Calculations on N<sub>6</sub>Nb<sub>4</sub>Zr [P6<sub>3</sub>22] (spin polarization neglected) with r2SCAN meta-GGA yield a crystal density of 7.23 g/cm3, a cohesion energy of 6.92 eV atom⁻¹ and a density of states at the Fermi level of 0.036 per eV per atom.
Calculations on Na2AgCr2O8 [P21/c] with r2SCAN+U yield a theoretical smallest valence-to-conduction band separation at the same k-point of 0.70 eV.
Calculations on Ir<sub>3</sub>U<sub>2</sub>Zn [P6<sub>3</sub>/mmc] with r2SCAN meta-GGA yield a crystal density of 17.73 g/cm3, a ΔE vs. competing phases of -17 meV/atom, a cohesion energy of 6.26 eV atom⁻¹ and a density of states at the Fermi level of 0.96 per eV per atom.
Calculations on Al<sub>6</sub>Mn<sub>6</sub>NbSi<sub>8</sub> [C2] with r2SCAN meta-GGA yield a volume of 12.8 Å³ per atom.
Calculations on AlInNi<sub>2</sub>O<sub>5</sub> [P-6m2] with r2SCAN+U yield a crystal density of 5.98 g/cm3 and a ΔE vs. competing phases of 227 meV/atom.
Calculations on Cu3Ge2Sb5 [I-4m2] with r2SCAN+rVV10 yield a crystal density of 6.12 g/cm3, a ΔE vs. competing phases of 172 meV/atom, a cohesion energy of 3.28 eV atom⁻¹ and a density of states at the Fermi level of 0.41 per eV per atom.
Calculations on CuHgPu [P-62m] with r2SCAN meta-GGA yield a largest atom-resolved magnetic moment of 5.08 μB, a net magnetization of 0.00 T, a modulus of the electron spin polarization P(E<sub>F</sub>) of 0.00 % and an energy gain of the FM state over the most stable alternative spin configuration of -36 meV per magnetic atom.
Calculations on AgF<sub>6</sub>NaSi [P321] with r2SCAN meta-GGA yield a volume of 13.8 Å³ per atom.